Computed values

| compound | space group | case | method | remark | result |
|---|---|---|---|---|---|
| SiOCH, modeled as methylated amorphous SiO<sub>2</sub> with 2.8 Si-CH<sub>3</sub> and 1.4 OH per nm² | - | reaction CF3COOH → O2CCF3* + H* (opening one of the surface's Si-O bonds), supercell area of 1.45 nm² | rev-vdW-DF2//r²SCAN+rVV10 | not checked against measurements; one patch of a glass that a learned potential made; the slab may have a lower form | reaction energy to the adsorbed products, relative to the separated reactants 0.17 eV |
| the gas-phase dissociative electron attachment e⁻ + SiF2(SH) → SiF(SH)⁻ + F | - | - | PBE0-D3(BJ)//ωB97X-D3(BJ) | not checked against measurements | thermochemical reaction threshold ΔE(0 K) 3.90 eV |
| Ge-I | - | substitutional Sb (Sb<sub>Ge</sub>), in the q = +1 charge state | PBEsol | - | interatomic separation r(Sb-Ge) for the 4 Ge atoms closest to Sb 2.64 Å |
| TiN(001)/amorphous HfO<sub>2</sub>/TiN(001) with an excess of 5.2 O atoms nm⁻² | - | Hf atom (bonded to 7 O at 2.06 to 2.34 Å and 1 N at 2.75 Å; bonded to the added N; 3.4 Å into the amorphous HfO2 from the electrode's outer plane) at N on O's site (2.1 Å into the amorphous HfO2 from the electrode's outer plane) in a stack | r²SCAN ΔSCF | atoms' shifts narrowly missed their lab check; one small model of the interface; the stack has a lower, rebuilt form; the shift's zero is unsure by a few tenths of an eV; the frozen core made Hf's shifts 21% too large in test molecules | ΔBE(Hf 4f) vs. the defect-free a-HfO<sub>2</sub> average at 3–5.5 Å from the metal 0.54 eV |
| CoSi<sub>2</sub> | Fm-3m, #225 | solute Cu atoms, chemical-potential range limited by precipitation of the pure elements or by vacancies forming spontaneously, without other compounds as competing phases | PBEsol on r²SCAN geometries | the same calculation in r2SCAN missed its lab check; this route is in doubt | activation energy for Co-vacancy-mediated diffusion at equilibrium under Co-rich conditions, referenced to the most stable site 5.80 eV; activation energy for Si-vacancy-mediated diffusion at equilibrium under Co-rich conditions, referenced to the most stable site 3.38 eV; activation energy for Co-vacancy-mediated diffusion at equilibrium under Si-rich conditions, referenced to the most stable site 3.24 eV; activation energy for Si-vacancy-mediated diffusion at equilibrium under Si-rich conditions, referenced to the most stable site 6.03 eV |
| the gas-phase reaction Cu(hfac)2 → Cu(hfac) + hfac | - | hfac: hexafluoroacetylacetonato | PBE0-D3(BJ) | - | d<sub>reactant</sub>(Cu-O), leaving ligand 1.911 Å; total Wiberg-Mayer bond order to the leaving ligand 0.57; Bader fragment charge of the leaving ligand before dissociation -0.64 e; vertical electronic dissociation energy (unrelaxed fragments) 385 kJ/mol |
| nickel-doped ZrO<sub>2</sub> in the polar Pca2_1 phase, Ni on 6.25% of cation sites with compensating V_O on 3.12% of O sites | - | zero stress, one Zr<sub>30</sub>Ni<sub>2</sub>O<sub>62</sub> SQS supercell, coherent switching, oxygen moving across the cation planes, Pbcm pathway | r²SCAN | the same calculation in r2SCAN+rVV10 missed its lab check; real films switch at far lower fields | intrinsic coercive field from max. dE/dP along the path, forward switching 25.1 MV/cm; homogeneous-switching coercive field from the path's steepest slope, backward 11.1 MV/cm |
| amorphous form of InGaZnO<sub>4</sub> | - | Zn atom (bonded to 4 O; 3.91 Å from the defect) at an O vacancy (charge +2; the missing O was bonded to 2 Ga and 1 Zn; nearest metals Zn at 1.8 Å, Ga at 2.2 Å, Ga at 2.3 Å, Zn at 2.9 Å and Zn at 3.4 Å) | r²SCAN | such values missed their lab check; a learned potential made the glass | ⁶⁷Zn quadrupole coupling constant (C_Q) 21.0 MHz; quadrupole asymmetry parameter η 0.19 |
| 4H-SiC (000-1) surface with all dangling bonds capped by H | - | reaction NH3(g) + H* → NH2* + H2(g) (exchange with a surface group; the two bonds swap partners) at a surface C atom, surface supercell of 0.98 nm² | transition-state theory on HSE06-D3(BJ)//r²SCAN+rVV10 | not checked against measurements | log10 of the reaction rate per free site in s⁻¹ from the gas at 1 Torr and 1100 °C -9.1; log10 of the reaction rate per free site in s⁻¹ from the gas at 1 Torr and 1350 °C -6.4; log10 of the reaction rate per free site in s⁻¹ from the gas at 1 Torr and 1600 °C -4.4 |
| Al<sub>3</sub>Sc | Pm-3m, #221 | freestanding [100]-oriented nanowire, 1.3 nm in diameter,, 32-atom Al<sub>24</sub>Sc<sub>8</sub> repeat unit | RPBE on rescaled r²SCAN geometries | this method missed its lab check on elements' work functions | work function Φ 3.75 eV |
| SiHI<sub>3</sub>* → SiHI<sub>2</sub>* + I* on Cu(111) | - | - | r²SCAN+rVV10//rev-vdW-DF2 | the same calculation in rev-vdW-DF2 missed its lab check; it probably has a faster way to split; a reactant or product has no intact minimum | forward barrier E<sub>a</sub>,fwd, referenced to the adsorbed reactant 0.02 eV; apparent activation energy relative to the gas-phase reactant -1.13 eV |
| tetragonal BaTiO3 | P4mm | interstitial C | r²SCAN with HSE06 band edges | the perfect host is probably unstable at 0 K; a charge may not be stable; a lower state may be missing | minimum stable charge q<sub>min</sub> -2 e |
| amorphous Si<sub>3</sub>N<sub>4</sub> with 4.3 NH<sub>2</sub> and 4.3 NH per 100 Å² of surface | - | reaction N-H* + HfCl4 → N-HfCl3* + HCl at a full inhibitor layer of dichlorodimethylsilane (bound by SiMe2Cl2 + H* → SiC2H6Cl* + HCl; 2.6 per nm²), less one molecule per cell,, 1.16 nm² supercell, gas pressure 10 Pa | transition-state theory on ωB97M-V//r²SCAN+rVV10 | not checked against measurements; from a constrained structure, not a true saddle; its edge-sharing tetrahedra may be unusually reactive; one patch of a glass that a learned potential made; the products lie above the transition state; the slab has a lower form; with estimated vibrations | log₁₀ of the net reaction rate per surface site (s⁻¹) at 150 °C, side reactions ignored -1.6; log₁₀ of the net reaction rate per surface site (s⁻¹) at 250 °C, side reactions ignored 1.4; log₁₀ of the net reaction rate per surface site (s⁻¹) at 350 °C, side reactions ignored 3.1 |
| cleavage of hydrogen from surface-bound HN(CH<sub>3</sub>)<sub>2</sub>, with N(CH<sub>3</sub>)<sub>2</sub> and H both staying adsorbed, on Mo<sub>5</sub>Si<sub>3</sub>(110) terminated by silicon | - | - | harmonic transition-state theory on optB88-vdW//rev-vdW-DF2 | the same calculation in rev-vdW-DF2 missed its lab check on barriers | log10 of the forward rate constant in s⁻¹ at 200 °C 6.0; log10 of the forward rate constant in s⁻¹ at 300 °C 7.3; log10 of the forward rate constant in s⁻¹ at 400 °C 8.2; log10 k<sub>b</sub> (s⁻¹ per site, unit coverages) at 300 °C -0.3; log10 of the reactive sticking coefficient at 300 °C -0.8 |
| NTi | Fm-3m, #225 | vacancy-mediated migration of Mn, substitutional on the N site, paired with a N vacancy, chemical potentials limited by the elemental phases or spontaneous vacancy formation, competing compounds neglected | r²SCAN | this method missed its lab check; diffusion in real samples may be far faster | E<sub>a</sub> for diffusion, equilibrium c<sub>v</sub>, Ti-rich 2.31 eV; E<sub>a</sub> for diffusion, equilibrium c<sub>v</sub>, N-rich 4.53 eV |
| diamond cubic Si | Fd-3m, #227 | Ge–C defect pair (Ge<sub>Si</sub>–C<sub>i</sub>), charge +1, Cs symmetry, local vibrational mode: the highest of 2 | r²SCAN | - | KE(defect C)/KE(mode) 0.76; squared amplitude of the normalized mass-weighted eigenvector on a Si atom 1.77 Å from the defect C 0.19; squared amplitude of the normalized mass-weighted eigenvector on a Si atom 1.85 Å from the defect C 0.04; displacement angle θ relative to ⟨111⟩ (defect C) 23 deg |